{"compound": "tetragonal Fe2KP2", "space_group": "I4/mmm, tetragonal", "system": "j: 1.2, double counting: fixed, bands: r2scan, kelvin: 600", "method": "r²SCAN+DMFT at 600 K with J = 1.2 eV and a fixed double counting", "relative change in resistivity for a tenfold reduction in the assumed scattering rate [%]": 20, "paramagnetic-state electron thermal conductivity at 600 K from dynamical mean-field theory [W/(m K)]": 6.2}
{"compound": "AgCd2GaTe4", "space_group": "I-42m", "method": "r²SCAN+rVV10", "E_f [eV per atom]": -0.40}
{"compound": "monoclinic Ta2ZnCuCaN5", "space_group": "Cc, monoclinic", "method": "HSE06, of the electrons alone, at long wavelengths", "index of refraction": 2.468, "optical anisotropy Δn": 0.109}
{"compound": "cubic TiZrRa2O6", "space_group": "Fm-3m, cubic", "method": "G0W0@r²SCAN, with spin-orbit coupling where it matters, at 300 K", "p-type DOS effective mass md* at the G₀W₀ level [m_e]": 1.72}
{"compound": "trigonal Zn4GeO6", "space_group": "P3, trigonal", "system": "carriers: electrons", "method": "PBEsol, with HSE06's band energies", "electron mobility along the highest-mobility axis (full matrix elements) [cm²/(V s)]": 120, "μn in the basal plane of a hexagonal, trigonal or tetragonal structure [cm²/(V s)]": 120, "electron mobility μe in the [001] direction [cm²/(V s)]": 110, "weighted electron mobility μ(m*_DOS/me)^(3/2) [cm²/(V s)]": 20, "electron momentum scattering time [fs]": 21, "n-type Seebeck coefficient magnitude predicted by that model for 10¹⁸ carriers/cm³ [μV K⁻¹]": 300}
{"compound": "tetragonal W2NbGeSi5", "space_group": "I4mm, tetragonal", "system": "(105) face", "method": "r²SCAN", "γ_surf [J/m²]": 2.13}
{"compound": "tetragonal Al4Be", "space_group": "I4/m, tetragonal", "system": "spin-orbit: if heavy", "method": "phonons alone in r²SCAN, at 300 K", "ρph(300 K) [μΩ-cm]": 3.55, "conduction-electron mean free path at 300 K calculated with r2SCAN plus any correction for spin-orbit interaction [nm]": 16.0}
{"compound": "TcI3", "space_group": "Pmmn", "system": "gap: HSE06, wavelength: 589, thickness: 30", "method": "an independent-particle absorption spectrum (r²SCAN+rVV10, shifted to HSE06's gap)", "calculated offset of the absorption edge above Eg [eV]": 0.01, "index of refraction at 589 nm": 2.94, "Δn at 589 nm": 0.410}
{"compound": "monoclinic CuAg2F8", "space_group": "P2_1/c, monoclinic", "method": "r²SCAN", "atomic volume [Å^3/atom]": 13.3}
{"compound": "tetragonal AlMnSi", "space_group": "I4mm, tetragonal", "method": "DD-RSH-CAM", "calculated DD-RSH-CAM Eg(min. direct) − Eg(fundamental) [eV]": 0.16}
{"compound": "rhombohedral Ga3Cu4Ge", "space_group": "R3, rhombohedral", "method": "r²SCAN with the coupling to phonons", "electronic specific heat coefficient γ calculated with r2SCAN [mJ/(mol K²)]": 9.80}
{"compound": "tetragonal Al2CS", "space_group": "I-42d, tetragonal", "system": "wavelength: 355, thickness: 2000, diameter: 80, bias: 5, gap: HSE06, bands: semilocal", "method": "a photodiode's simulation (drift-diffusion, with HSE06's gap and AMSET on r²SCAN's bands)", "photodiode 3 dB bandwidth [GHz]": 5.65, "quantum efficiency η at λ = 355 nm [%]": 2, "bandwidth-efficiency product (BEP) [GHz]": 0.11, "saturation current density J_sat [A/cm²]": 653.4}
{"compound": "Lu3CuO6", "space_group": "P-1", "method": "r²SCAN+U", "mean free path at which the normalized cumulative κph reaches 0.5 at 300 K in r²SCAN+U BTE calculations [nm]": 102.3, "average κL at 300 K without isotope scattering (r2SCAN+U, phonon BTE) [W/(m K)]": 7.67, "four-phonon contribution to the total scattering rate of heat-carrying phonons at 300 K (BTE, r2SCAN+U) [%]": 6.0}
{"compound": "rhombohedral Be3NiTa2", "space_group": "R-3m, rhombohedral", "system": "(12-32) face", "method": "r²SCAN", "electron work function [eV]": 4.22}
{"compound": "monoclinic GeIr2S3", "space_group": "P2_1, monoclinic", "system": "(100) face", "method": "r²SCAN+rVV10", "γ_surf [J/m²]": 1.17}
{"compound": "cubic Pb3SrSe4", "space_group": "Pm-3m, cubic", "system": "temperature: 900, bands: hse06, carriers: electrons, doping: 19", "method": "r²SCAN's bands fitted to HSE06's (with spin-orbit coupling)", "SOC-included HSE06 gap of the input bands [eV]": 0.25}
{"compound": "hexagonal AlN", "space_group": "P6_3mc, hexagonal", "system": "temperature: 300, grain: 20", "method": "Boltzmann equation in PET-MAD, on a structure that the potential relaxed and DFT didn't", "mean phonon thermal conductivity κph at 300 K and 20 nm grain size from the Boltzmann transport equation with a machine-learned interatomic potential [W/(m K)]": 35.97}
{"compound": "MgBe2Ta6O11", "space_group": "P-3m1", "system": "temperature: 300", "method": "Boltzmann equation in PET-MAD, on a structure that the potential relaxed and DFT didn't", "cutoff MFP giving half of the total lattice thermal conductivity at 300 K by the BTE with a machine-learned force field [nm]": 66.0, "MLIP lattice thermal conductivity in the a direction at 300 K from the phonon BTE [W/(m K)]": 10.03, "phononic thermal conductivity κph parallel to the crystallographic b axis at 300 K from the BTE with a machine learning potential (MLP) [W/(m K)]": 10.03}
{"compound": "tetragonal MnLa2BaS5", "space_group": "I4/mcm, tetragonal", "method": "r²SCAN", "E_f [eV per atom]": -2.22}
{"compound": "trigonal MoW5", "space_group": "P-3m1, trigonal", "method": "r²SCAN+rVV10", "E_f [eV per atom]": 0.00}
{"compound": "cubic CdCuTi6", "space_group": "Pm-3, cubic", "method": "r²SCAN", "calculated band gap [eV]": 0.00}
{"compound": "rhombohedral NiFe3YbSb12", "space_group": "R-3, rhombohedral", "method": "r²SCAN", "remark": "the magnetic order is undecided", "site magnetic moment (max.) [μ_B]": 2.46, "volume magnetization μ0M [T]": 0.04, "absolute spin polarisation at the Fermi level [%]": 10, "energy of the lowest non-ferromagnetic order relative to the ferromagnetic state [meV per magnetic atom]": -3}
{"compound": "DyAlB4", "space_group": "Cmmm", "method": "r²SCAN", "remark": "4f levels left out", "calculated band gap [eV]": 0.00}
{"compound": "InSb", "experiment": "shear modulus = 24.2 GPa (zincblende, isotropic polycrystal average), Young's modulus = 61.9 GPa (zincblende, isotropic polycrystal average)", "method": "r²SCAN", "modulus of rigidity [GPa]": 22, "E [GPa]": 58}